clean molybdenum (110) versus OH-terminated amorphous SiO₂ (4.1 OH/nm²), initial uptake of MoCl5 after the inhibitor bis(dimethylamino)dimethylsilane (100 Pa; a layer with a one-molecule gap in each cell wherever it stays), precursor supplied at 10 Pa by transition-state theory on optB88-vdW//r2SCAN+rVV10 (no better than guessing on published processes) (remark: r2SCAN+rVV10 missed its lab check on sticking probabilities; first steps on ideal surfaces, not a film's selectivity; one patch of a glass that a learned potential made; the slab has a lower form; this approach missed its lab check on selectivity; uptake on Mo(110) is rough) => log10 of the uptake selectivity for Mo(110) over SiO₂ (ratio of rates) at 250 °C 4.1